- ordered Sn0.125Ge0.75Si0.125 [Cm, #8]: optB86b-vdW density of electronic states g(E) within roughly 0.4 eV on either side of the Fermi level 0.073 states/eV per atom